pristine TiN(100), surface Ti atom (bonded to H and 5 N; 0.1 Å above the adsorbate-free surface's top heavy atom) beside reacted HCl (split into Cl (on Ti) and H (on Ti)), coverage 0.86 per nm² by PBEsol ΔSCF on r2SCAN+rVV10 geometries (remark: its lab check passed, but had no case like this; its calibration, in a metal, may not carry over; other products may be lower) → Ti 2p3/2 core-level binding energy relative to EF (calibrated against one experimental peak) 454.89 eV
clean C54-TiSi2(001), surface Ti atom (bonded to 8 Si, and to Cl of the adsorbate; level with the adsorbate-free surface's top heavy atom; one of 2 alike) beside reacted TiCl4 (split into Cl3Ti (on Si and Ti) and Cl (on Ti)), coverage 0.64 per nm² by r2SCAN ΔSCF on r2SCAN+rVV10 geometries (remark: its lab check passed, but had no case like this; the thin slab distorts; the surface is metastable, as it has a lower form; its calibration, in a metal, may not carry over; other products may be lower) → Ti 2p3/2 core-level binding energy relative to EF (calibrated against one experimental peak) 454.08 eV
amorphous HfO2 sandwiched between TiN(001) electrodes with 5.2 additional O atoms/nm², Ti atom (bonded to 5 N at 1.94 to 2.12 Å; 4.1 Å from the defect's centre; 0.3 Å into the electrode from the electrode's outer plane) at H on O's site (2.6 Å into the amorphous HfO2 from the electrode's outer plane) in a stack by r2SCAN ΔSCF (remark: atoms' shifts narrowly missed their lab check; one small model of the interface; the stack has a lower, rebuilt form; atoms move off their sites) → Ti 2p3/2 core-level binding energy referenced to EF and calibrated against one experimental peak 455.34 eV, Ti 2p XPS peak shift on the binding-energy scale, measured from the mean position inside the defect-free electrode 0.28 eV